Simulation summary

Within r2SCAN+rVV10, a surface Ru atom (bonded to 9 Ru, and to N and Si of the adsorbate; level with the adsorbate-free surface's top heavy atom) beside reacted SiH3(NEt2) (split into C4H10NSi (on Ru) and 3 × H (on Ru)) on clean (0001) surface of ruthenium (at a coverage of 0.99/nm²) (remark: other products may be lower) is found to have a smallest bond length d(Ru–Ru) of 2.60 Å, an upper end of the Ru–Ru bond-length range of 2.75 Å, a Ru–N(ads) bond length of 2.22 Å and a Ru–Si(ads) bond length of 2.67 Å.